First-principles data

[GGA-PBEsol] Ag2SeP in R-3m: volume per atom = 18 Å3/atom